Calculated properties

compound  space group  functional  remark  result
Zr$_{2}$RhGa$_{3}$  Cm, #8  r2SCAN meta-GGA  metallic, and in good metals electrons carry most of the heat  B/G 2.40; longitudinal speed of sound 5.16 km s⁻¹; transverse sound velocity 2.67 km s⁻¹; average sound speed v$_{avg}$ 2.99 km s⁻¹; Debye temperature (Θ$_{D}$) 344 K; κ$_{min}$ 0.87 W/(m·K)
Sc$_{6}$RhSn$_{2}$  P$\bar{6}$2m, #189  r2SCAN meta-GGA  -  interband ε$_{2}$ at 3 eV 12; interband ε$_{2}$ at 5 eV 8.6
Cs$_{2}$KFeF$_{6}$ double perovskite  -  r2SCAN+U  -  absolute difference between majority- and minority-spin VBM energies 0.91 eV; fully spin-polarised energy range at the bottom of the conduction band 2.84 eV
Cs$_{2}$BeSe$_{2}$  Cmmm, #65  r2SCAN+rVV10 shifted to the HSE06 gap  -  photon energy at which the direct absorption coefficient reaches 1 μm⁻¹ 4.22 eV; theoretical offset of the absorption onset above the band gap 0.55 eV; photon energy at which the direct absorption coefficient reaches 10 μm⁻¹ 4.46 eV; coefficient of direct absorption for 589 nm light 0.00 per μm; ideal solar cell efficiency η (thickness L = 0.5 μm, direct absorption) 0.0 %
Sc4PtCu2Zn  R-3m  r2SCAN meta-GGA  -  G-modulus 47.5 GPa; Young's modulus E 124 GPa; Poisson's ratio (μ) 0.30; crystallographic density D$_{x}$ 6.72 g/cm^3; bulk modulus 103 GPa; A$_{U}$ 0.43
C$_{16}$H$_{14}$  C2/c, #15  r2SCAN+rVV10  -  ΔH$_{f}$ 0.36 eV atom⁻¹
ordered Mg$_{3}$In$_{0.8}$Ga$_{0.2}$  P4/mmm, #123  r2SCAN meta-GGA  -  density of states at the Fermi energy 0.40 per eV per atom
TaPt$_{6}$Al  P4/mmm, #123  r2SCAN meta-GGA  -  interband ε$_{2}$ at 3 eV 27; interband ε$_{2}$ at 5 eV 9.1
Y$_{2}$MnPt$_{4}$Al$_{3}$  P$\bar{4}$m2, #115  r2SCAN meta-GGA  -  density of states at the Fermi energy 0.54 per eV per atom
Al(NH$_{3}$)$_{2}$I$_{3}$  C2/m, #12  r2SCAN+rVV10 shifted to the HSE06 gap  -  photon energy at which the direct absorption coefficient reaches 1 μm⁻¹ 3.75 eV; theoretical offset of the absorption onset above the band gap 0.52 eV; photon energy at which the direct absorption coefficient reaches 10 μm⁻¹ 5.01 eV; coefficient of direct absorption for 589 nm light 0.00 per μm; ideal solar cell efficiency η (thickness L = 0.5 μm, direct absorption) 0.4 %
PrAgAs$_{2}$  Pnma, #62  r2SCAN meta-GGA  -  interband ε$_{2}$ at 3 eV 15; interband ε$_{2}$ at 5 eV 8.7
La2MgPdO6  R-3  r2SCAN + SOC  -  energy separation of the spin-split valence bands 0.00 meV; linear spin-splitting coefficient for holes 0.00 eV Å; spin splitting of the conduction band 0.00 meV; spin-splitting strength α in the conduction band 0.00 eV Å
Ca$_{4}$Pd$_{7}$Au$_{6}$  Im$\bar{3}$m, #229  r2SCAN meta-GGA  -  mean atoms-in-molecules (AIM) charge on Ca 1.43 e; mean atoms-in-molecules (AIM) charge on Pd -0.31 e; mean atoms-in-molecules (AIM) charge on Au -0.59 e
La$_{2}$Pd$_{2}$GeBi  P$\bar{6}$m2, #187  r2SCAN meta-GGA  -  number of 5d electrons per lanthanum atom in filled states 1.9; E$_{F}$-referenced center of mass of the occupied La 5d partial DOS -2.02 eV; number of 4f electrons per lanthanum atom in filled states 0.2; E$_{F}$-referenced center of mass of the occupied La 4f partial DOS -1.32 eV; number of 4d electrons per palladium atom in filled states 9.3; E$_{F}$-referenced center of mass of the occupied Pd 4d partial DOS -2.87 eV
YGe2  Cmmm  r2SCAN meta-GGA  -  number of 4d electrons per yttrium atom in filled states 2.1; E$_{F}$-referenced center of mass of the occupied Y 4d partial DOS -2.39 eV; number of 4s electrons per germanium atom in filled states 1.4; E$_{F}$-referenced center of mass of the occupied Ge 4s partial DOS -8.19 eV; number of 4p electrons per germanium atom in filled states 2.7; E$_{F}$-referenced center of mass of the occupied Ge 4p partial DOS -2.53 eV
V$_{7}$Rh$_{6}$  R$\bar{3}$m, #166  r2SCAN meta-GGA  -  theoretical E$_{g}$ 0.00 eV
Y$_{2}$Rh$_{3}$Ir$_{2}$B$_{4}$  Fmmm, #69  r2SCAN meta-GGA  -  volume-normalised absorption cross-section of a small spherical particle in water over 400–700 nm 17 μm²/μm³; volume-normalised absorption cross-section of a small spherical particle in water over 700–1350 nm 4.6 μm²/μm³
CoPt9Zn2  P4/mmm  r2SCAN + SOC  -  magneto-crystalline anisotropy energy density K$_{MCA}$ 1.52 MJ/m³; magnetocrystalline anisotropy energy 1.7 meV per magnetic atom
ordered MgGa$_{0.5}$Al$_{1.5}$  R$\bar{3}$m, #166  r2SCAN meta-GGA  -  magnesium electric field gradient (V$_{zz}$) -0.25 ×10²¹ V/m²; EFG asymmetry (Mg) 0.00; magnitude of e²qQ/h at the Mg site 1.20 MHz; highest Mg NQR frequency 0.360 MHz; gallium electric field gradient (V$_{zz}$) -2.66 ×10²¹ V/m²; EFG asymmetry (Ga) 0.00
C$_{14}$H$_{10}$N$_{2}$NiO$_{4}$S$_{4}$  P$\bar{1}$, #2  r2SCAN+rVV10  -  C$_{45}$ 16.6 GPa; C$_{46}$ -3.5 GPa; C$_{56}$ -12.8 GPa
CuMnTeO$_{6}$  P4$_{2}$nm, #102  HSE06 hybrid DFT  -  theoretical E$_{g}$ 0.99 eV
Ni$_{12}$Al$_{3}$Si  P4/mmm, #123  r2SCAN meta-GGA  -  ΔH$_{f}$ -0.43 eV atom⁻¹
C$_{9}$H$_{10}$Br$_{2}$O  P$\bar{1}$, #2  r2SCAN+rVV10  -  B/G 2.35; longitudinal speed of sound 3.18 km s⁻¹; transverse sound velocity 1.66 km s⁻¹; average sound speed v$_{avg}$ 1.85 km s⁻¹; Debye temperature (Θ$_{D}$) 250 K; κ$_{min}$ 0.74 W/(m·K)
Zr$_{3}$NbTe$_{8}$  R$\bar{3}$m, #166  r2SCAN+rVV10  -  zirconium electric field gradient (V$_{zz}$) -5.43 ×10²¹ V/m²; EFG asymmetry (Zr) 0.34; magnitude of e²qQ/h at the Zr site 23.1 MHz; highest Zr NQR frequency 6.78 MHz; niobium electric field gradient (V$_{zz}$) -6.04 ×10²¹ V/m²; EFG asymmetry (Nb) 0.00